Calculated properties

| formula | symmetry | system | method | remark | result |
|---|---|---|---|---|---|
| PtCuAl<sub>4</sub> | R-3m, #166 | - | r2SCAN | - | ρλ along the c-axis 10.38 10⁻¹⁶ Ω m² |
| Ta5Mo | P4/mmm | - | PBEsol | - | average DOS within approximately ±0.2 eV of the Fermi level 1.118 states/eV per atom; G<sub>Hill</sub> 61.90 GPa; Young's modulus (Voigt–Reuss–Hill average) 169.6 GPa; C11 329.4 GPa; C12 159.4 GPa; C13 166.9 GPa |
| Ir<sub>2</sub>Ru | Immm, #71 | - | r2SCAN | without LO-TO splitting | top zone-centre optical mode 168 cm^-1 |
| Cd<sub>3</sub>Hg<sub>2</sub>Te<sub>5</sub> | I-4m2, #119 | - | PBEsol | - | volume per atom 34 A^3/atom |
| FeTaTeSe<sub>2</sub> | Pm, #6 | - | MS-B86bl | not the ground state | magnetic moment 0.6 μ_B/atom |
| HgGa4As4Se | R3m | - | PET-OMAD-S+D3(BJ) (machine-learned potential) | without LO-TO splitting | top zone-centre optical mode 272 cm^-1 |
| Zr<sub>2</sub>TiPt<sub>3</sub>GeSi<sub>2</sub> | Imm2, #44 | +2.25% shear, axes [010] and [001] | vdW-DF-C09 | - | calculated band-gap energy 1.1 eV |
| MgPbSn<sub>4</sub>Se<sub>3</sub>S<sub>3</sub> | P2/m, #10 | - | MACE-MPA-0 (machine-learned potential) | - | bulk modulus B<sub>0</sub> 43 GPa |